Computed values

formula	space group	case	theory	remark	result	expt.
B1 NbC	-	+0.75% isotropic strain within the (001) plane	MEAM (force field)	-	ΔE vs. the undeformed cell 2.356 meV per atom; average of the two in-plane principal stresses (tension taken as positive) 4.181 GPa	-
NaLiBi2O6	R3	-	MACE-MPA-0 (machine-learned potential)	-	volume per atom 13 Å3/atom	-
TlSe	P63/mmc	+1% biaxial strain in (0001), no Poisson relaxation	PBEsol	-	DOS near E_F (about ±0.2 eV) 0.529 states/eV per atom; mean carrier speed at the Fermi energy 5.518 10⁵ m/s	-
In2S3	R-3m	+0.75% isotropic strain within the (0001) plane	PBE+D3(BJ)	-	ΔE vs. the undeformed cell 1.040 meV per atom; average of the two in-plane principal stresses (tension taken as positive) 1.034 GPa	-
MgZnSe2	R-3m	-	PBE	without LO-TO splitting	maximum zone-center phonon frequency (no LO-TO splitting) 259 cm-1	-
M'-LuTaO4	P2/c	+2% biaxial strain in the (001) plane	PET-OMat-S (machine-learned potential)	doubtful: this method may have relaxed the cell to another structure than the given one	ΔE vs. the undeformed cell 7.984 meV per atom; average of the two in-plane principal stresses (tension taken as positive) 5.001 GPa	-
HfMoN2	P-6m2	-	PBE	-	volume per atom 11 Å3/atom	-
Ge2V2Te5	P3m1	-	vdW-DF-C09	-	net spin moment 0.5 μB per atom	-
corundum V2O3	-	shear strain of +1.5% between the [11-20] and [1-100] directions	PBEsol	-	largest atomic spin magnetic moment 1.018 μB; ΔE vs. the undeformed cell 0.665 meV per atom; shear stress 1.511 GPa	unstrained V2O3 (R-3c): ordered moment = 1.2 μB (for V)
InAl2P3	P3m1	-	HSE06	-	computed band-gap energy 2.0 eV	-
YGaN2	P3m1	-	PBEsol	doubtful	static k value 14	-
TiVO4	Pmn21	-	SevenNet-0 (machine-learned potential)	-	volume per atom 11 Å3/atom	-
PbSnSSe	R3m	shear strain of +4.5% between the [1-100] and [0001] directions	TASK	-	computed band-gap energy 0.8 eV	-
ZnCdAl	P4mm	-1% uniaxial strain along [110]	PET-OMat-S (machine-learned potential)	-	ΔE vs. the undeformed cell 0.286 meV per atom; σ (uniaxial, tension positive) -0.529 GPa	-
LuS2	P4/nmm	-	r2SCAN+D4	doubtful: it includes the strain energy of another functional's geometry	heat of formation -1.9 eV atom⁻¹	-
PbZnSe2	P3m1	-	rev-vdW-DF2	-	computed lowest direct band-gap energy E_dir 0.813 eV	-